## a-InGaZnO4, In atom (bonded to 5 O; 3.48 Å from the defect) at interstitial H (charge -1; as a hydroxyl; nearest metals Zn at 2.4 Å, Zn at 2.5 Å, In at 2.6 Å, Zn at 3.0 Å and Ga at 3.4 Å)
DFT (r2SCAN) results
remark: not checked against measurements; a learned potential made the glass; metals trap two of the electrons, and in HSE06 such forms are almost never as stable as charge +1; without the cell's charged background, about 0.2 eV higher per unit of positive charge; with the core hole its sign may differ
In 1s binding energy shift without final-state effects, relative to the In average in the defect-free film: 0.40 eV
defect-induced initial-state shift in the In 1s binding energy of the same atom: 0.37 eV

## bare Ru(0001) as against amorphous HfO2 with 6.7 × 10¹⁴ OH/cm², initial uptake of bis(ethylcyclopentadienyl)ruthenium after the inhibitor trimethoxy(propyl)silane (100 Pa; a full layer wherever it stays), 10 Pa precursor partial pressure
transition-state theory on optB88-vdW//r2SCAN+rVV10 (no better than guessing on published processes) results
remark: r2SCAN+rVV10 missed its lab check on sticking probabilities; first steps on ideal surfaces, not a film's selectivity; one patch of a glass that a learned potential made; this approach missed its lab check on selectivity; uptake on Ru(0001) is rough
log10 of the relative uptake rate on Ru(0001) versus HfO2 at 150 °C: 30.5

## hydroxylated m-HfO2(-111) with 2.3 terminal and 2.3 bridging OH groups per nm², gain peak (mostly the O-C stretch of C bonded to Mo and O; the lower in wavenumber of 2 such) in the infrared difference spectrum (after less before, reacting groups only, field normal to the surface, 20 cm-1 line width) of the step Mo(CO)6 → Mo(CO)5* + CO, in-plane cell area of 1.3 nm²
r2SCAN+rVV10 results
remark: such values missed their lab check in r2SCAN+rVV10; the product may have lower forms
harmonic frequency: 1880 cm-1

## Ge (germanium), substitutional Be, -2 charge state, 1 × 10²⁰ defects per cm³, excluding phonon scattering by free carriers
PBEsol (partly with r2SCAN force constants) + T-matrix and Boltzmann transport results
remark: the same calculation in r2SCAN missed its lab check on dopants that give free carriers; from a small supercell, whose images affect the defect strongly; the host's gap nearly or wholly closes in this functional
avg. phonon-defect scattering rate (ΔIFC only, f = 0.5 THz): 0.015 ns⁻¹
avg. phonon-defect scattering rate (ΔIFC only, f = 1 THz): 0.29 ns⁻¹
avg. phonon-defect scattering rate (ΔIFC only, f = 1.5 THz): 2.3 ns⁻¹
avg. phonon-defect scattering rate (ΔIFC only, f = 2 THz): 10 ns⁻¹
avg. phonon-defect scattering rate (ΔIFC only, f = 3 THz): 10 ns⁻¹
avg. phonon-defect scattering rate (ΔIFC only, f = 4 THz): 7.1 ns⁻¹

## amorphous SiO2 surface with an OH density of 4.1 nm⁻², reaction BuPO3H2 → O2P(OH)Bu* + H* (by O-H scission, opening one of the surface's Si-O bonds; BuPO3H2 = butylphosphonic acid), A = 1.45 nm² per cell
rev-vdW-DF2//r2SCAN+rVV10 results
remark: not checked against measurements; one patch of a glass that a learned potential made; the slab has a lower form
reaction energy from the separated reactants to the adsorbed products, with the surface annealed: -1.16 eV

## (Ga, P) co-doped rutile TiO2 with 1 Ga and 1 P on Ti sites in 8 formula units, lowest in energy of the configurations sampled, zero-stress P1 structure, undistorted rutile axes a ≤ b, monodomain at 0 K with strain held fixed
DFT-LDA results
remark: the same calculation in r2SCAN+rVV10 missed its lab check; functionals give different space groups; the cell is polar, so this may be a frozen ferroelectric's response; undoped rutile TiO2 comes out much too soft
large-signal ε_r (E ∥ b, ±1 MV/cm): 82.4
field-induced polarization at 1 MV/cm along the b axis, for the stiffer field polarity: 6.14 μC/cm²
energy stored per unit volume in a 1 MV/cm field along the stiffer of the ±b directions: 2.97 J/cm³
induced polarization ΔP at E = 1 MV/cm in the more polarizable sense of b: 8.26 μC/cm²
charged energy density for a b-axis field of 1 MV/cm with the dielectrically softer polarity: 3.09 J/cm³

## CCHCH2CCCH2CH2CHO adsorbed on Ir(211)
RPBE//rev-vdW-DF2 results
remark: the same calculation in rev-vdW-DF2 missed its lab check
formation energy (gas-phase references: CH4, H2O, H2): 9.59 eV

## amorphous In-Zn-O with In:Zn = 1:1, O atom (bonded to 2 In and 2 Zn at 2.01 to 2.18 Å), sample 3, generated by quenching, no defect introduced
r2SCAN with semicore states results
remark: such values missed their lab check; a learned potential made the glass
¹⁷O quadrupole coupling constant (C_Q): 2.66 MHz

## uncovered (0001) face of ruthenium, C atom (in C14H16Ru; bonded to 2 C and Ru, and to Ru of the surface) of reacted Ru(EtCp)2 (split into C14H16Ru (on Ru) and 2 × H (on Ru)), adsorbate coverage of 0.99 per nm²
PBEsol ΔSCF on r2SCAN+rVV10 geometries results
remark: its lab check passed, but had no case like this; other products may be lower
C 1s core-electron binding energy (CEBE) from E_F on a scale anchored to one measured line: 284.35 eV

## the gas-phase dissociation CCl2I⁻ → CCl2⁻ + I
ωB97M-V//ωB97X-D3(BJ) results
remark: not checked against measurements
reaction energy for dissociation at 0 K: 2.13 eV

## tetragonal CdY2Ge2 (No. 127), r2SCAN lattice parameters and atomic positions
PBEsol + Boltzmann transport with a constant mean free path results
remark: not checked against measurements
transverse orbital magnetoresistance ratio averaged over three axes for field times mean free path of 100 T nm: 2.2 %
transverse orbital magnetoresistance ratio averaged over three axes for field times mean free path of 1000 T nm: 52 %
longitudinal orbital MR ratio [ρ(B) − ρ(0)]/ρ(0) at Bℓ = 100 T nm, three-axis mean: 0.92 %
longitudinal orbital MR ratio [ρ(B) − ρ(0)]/ρ(0) at Bℓ = 1000 T nm, three-axis mean: 16 %

## reactant complex of the gas-phase reaction Hf(CH3)2Cp2 + Si(OH)(OSiH3)3 → Hf(CH3)Cp2(OH) + Si(CH3)(OSiH3)3, singlet; second reactant: a molecular model of a lone silanol; surface modeled: silica
ωB97X-D3(BJ) results
Hf–C distance (bond broken in the reaction): 2.28 Å
Hf-C MBO (bond broken on reaction): 0.98
Si–O distance (bond broken in the reaction): 1.62 Å
Si-O MBO (bond broken on reaction): 1.34
hafnium–oxygen distance for the bond that the reaction forms: 4.03 Å
Mayer bond order for the hafnium–oxygen bond established in the course of the reaction: 0.02

## Σ19(331)[1-10] symmetric tilt GB in bcc Ta
DFT (r2SCAN) results
remark: not checked against measurements
ideal brittle fracture energy of the perfect lattice on the GB planes: 5.61 J m-2

## wurtzite GaN with Y on 16.7% of the cation sites, (0001) film at +2% biaxial strain, one quasi-random Ga40Y8N48 cell
r2SCAN+rVV10 results
ECN of Ga: 4.0
average bond length of Ga: 1.976 Å
ECN of Y: 4.1
average bond length of Y: 2.237 Å
ECN of N: 3.7
average bond length of N: 1.996 Å

## dissociation of WO2(OH) into WO(OH) and O in the gas phase
PBE0-D3(BJ)//ωB97X-D3(BJ) results
remark: not checked against measurements
D_0: 7.04 eV

## Ta substituting for one Sc atom at a depth of 4.9 Å in Al/Sc-terminated Al3Sc(111)
BEEF-vdW on rescaled rev-vdW-DF2 geometries results
remark: the same calculation in rev-vdW-DF2 missed its lab check on pure metals
substitutional formation energy E_form (Ta supplied by solid tantalum, Sc removed to solid scandium): 0.86 eV

## an isolated pair of neutral V and Bi atoms, lowest electronic state found
scalar-relativistic r2SCAN results
E_HOMO at R = 0.3 Å: -2.45 eV
E_HOMO at R = 0.35 Å: -3.16 eV
E_HOMO at R = 0.4 Å: -4.24 eV
E_HOMO at R = 0.45 Å: -4.50 eV
E_HOMO at R = 0.5 Å: -4.49 eV
E_HOMO at R = 0.6 Å: -4.80 eV

## amorphous Al2O3 with 7.2 OH per nm², reaction CF3C2H4SH → C3H4F3S* + H* (by S-H scission), 1.11 nm² cell, gas at 10 Pa
transition-state theory on r2SCAN+rVV10 results
remark: this method missed its lab check on sticking probabilities; a lower path may exist; one patch of a glass that a learned potential made; the slab has a lower form; with estimated vibrations
log10(A / s⁻¹) for the reaction from the adsorbed state at 250 °C: 12.0
log10 of the rate constant from the adsorbed state in s⁻¹ at 250 °C: 3.4

## CH2NH* → CH2* + NH* reaction on nickel-terminated δ-Ni2Si(100) (axes b < a < c)
rev-vdW-DF2 results
remark: this method missed its lab check
forward activation barrier from the adsorbed reactant: 1.42 eV
energy of the activated complex relative to the reactant in the gas phase: -0.13 eV

## hydrogen interstitial (H_i) in a-In-Ga-Zn-O with In:Ga:Zn = 3:2:1
HSE06 (relaxed in HSE06) results
remark: a learned potential made the glass; probably too shallow; leaves out levels buried in the valence band
σ(occupied KS H level) over sites, q = -1: 0.18 eV

## Si–N bond cleavage in the silicon nitride cluster model Si(NH2)2(OH)-NHSiH3 by HF with H3PO4 in aqueous solution, extra explicit H2O: 3, etchant: 1 mol/L, preassociated, mechanism: associative
ωB97M-V/SMD//B3LYP-D4 results
remark: this method missed its lab check; the vibrations don't confirm a saddle; probably overstates the barrier, as another protonated group would leave first; ωB97M-V's Si-N barriers are far below those from measured etch rates
gas-phase electronic contribution to the activation free energy at 25 °C: 136.4 kJ/mol
contribution of implicit solvation to the free energy of activation at 25 °C: -68.7 kJ/mol
ΔZPE term of the free-energy barrier ΔG‡ at 25 °C: 0.9 kJ/mol
thermal enthalpy component of the free energy barrier at 25 °C: -2.1 kJ/mol
ΔG‡ − ΔH‡ at 25 °C (entropic term, −TΔS‡): 3.0 kJ/mol

## adsorbed CHCC on Si-terminated NiSi2(111)
r2SCAN+rVV10//rev-vdW-DF2 results
remark: the same calculation in rev-vdW-DF2 missed its lab check
E_form using CH4 gas and H2 gas as references: 5.91 eV

## Cu substituting for Si at the (112)[1-10] symmetric tilt grain boundary in C11b MoSi2, 1.22 solute atoms per nm²
RPBE results
remark: not checked against measurements
segregation energy from the same sort of site in bulk MoSi2 (negative if bound) at the most stable site: -0.55 eV

## amorphous In-Zn-O with In:Zn = 1:3, O atom (bonded to 4 Zn; 2.91 Å from the defect) at interstitial H (charge -1; as a hydroxyl; nearest metals Zn at 2.2 Å, Zn at 2.3 Å, Zn at 2.4 Å, Zn at 2.6 Å and In at 2.8 Å)
DFT (r2SCAN) results
remark: not checked against measurements; a learned potential made the glass; it may ionize in a larger cell; metals trap two of the electrons, and in HSE06 such forms are almost never as stable as charge +1; without the cell's charged background, about 0.2 eV higher per unit of positive charge; with the core hole its sign may differ
O 1s binding energy shift without final-state effects, relative to the O average in the defect-free film: -0.04 eV
defect-induced initial-state shift in the O 1s binding energy of the same atom: 0.43 eV